DFT results

r2SCAN run on Co7 Si1 [Im-3m] finished: formation enthalpy = -0.1 eV atom⁻¹
r2SCAN run on B5 Ca2 Os2 Ru1 [C2] finished: formation enthalpy = -0.5 eV atom⁻¹
r2SCAN run on Na2O [P4/nmm], no spin finished: formation enthalpy = -1.2 eV atom⁻¹ [lab value: Na2O (anti-fluorite, Fm-3m): formation enthalpy = -99.4 kcal/mol (298 K)]
r2SCAN run on C2 N4 Sr1 Zn1 [I-42d] finished: formation enthalpy = -0.6 eV atom⁻¹
r2SCAN run on Sr2C2S [Cmme] finished: formation enthalpy = -1.0 eV atom⁻¹
PBE run on Cu1 Dy1 Ge2 Pt1 [P4/nmm] finished: formation enthalpy = -0.7 eV atom⁻¹
r2SCAN+rVV10 run on CdP2O6 [Pbca] finished: formation enthalpy = -2.2 eV atom⁻¹
r2SCAN+rVV10 run on (C2H3N)2(Br2) [C2/m] finished: formation enthalpy = 0.0 eV atom⁻¹
r2SCAN run on F6 In1 Ir1 [Fm-3m] finished: formation enthalpy = -2.1 eV atom⁻¹
r2SCAN run on Ba2CuTcO5 [Pmmm] finished: formation enthalpy = -2.1 eV atom⁻¹
r2SCAN+U run on Fe1 O7 Sb1 Sr3 [I4mm] finished: formation enthalpy = -2.5 eV atom⁻¹
r2SCAN run on B4 Ir3 Pt1 [P6_3/mmc] finished: formation enthalpy = -0.1 eV atom⁻¹
r2SCAN+rVV10 run on Cu1 Ga1 Se4 Zn2 [P222_1] finished: formation enthalpy = -0.7 eV atom⁻¹
r2SCAN run on Li2Si2O5 (LS2) [I222] finished: formation enthalpy = -2.8 eV atom⁻¹ [lab value: Li2Si2O5 (phase not stated): formation enthalpy = -586.8 kcal/mol (single crystal, 298 K)]
r2SCAN run on Fe2 Ir1 Ni1 Pt1 [Cm] finished: formation enthalpy = -0.1 eV atom⁻¹
PBE run on Er3 Ge3 Pt2 [Cmcm], no spin finished: formation enthalpy = -1.1 eV atom⁻¹
r2SCAN+rVV10 run on Fe1 Na1 Se2 [Pna2_1] finished: formation enthalpy = -0.7 eV atom⁻¹
r2SCAN run on Al4 Cr1 [I4/m] finished: formation enthalpy = -0.1 eV atom⁻¹ [lab value: Al4 Cr1 (ε): formation enthalpy = -85.9 kJ/mol]
r2SCAN+rVV10 run on B1 O3 Sb1 [Pbcm] finished: formation enthalpy = -2.0 eV atom⁻¹
r2SCAN run on Mn1 Ni2 O6 Te1 [R3] finished: formation enthalpy = -1.3 eV atom⁻¹
r2SCAN+rVV10 run on Ac1 Rh1 Te1 [P2_13] finished: formation enthalpy = -1.0 eV atom⁻¹
HSE06+D3 run on Cu2 I4 Pd1 [P-1], no spin finished: formation enthalpy = -0.2 eV atom⁻¹
r2SCAN+rVV10 run on Cl1 H2 Y1 [P2_1/m] finished: formation enthalpy = -1.4 eV atom⁻¹
r2SCAN+rVV10 run on Ge2 In1 Se6 Tl1 [P1] finished: formation enthalpy = -0.5 eV atom⁻¹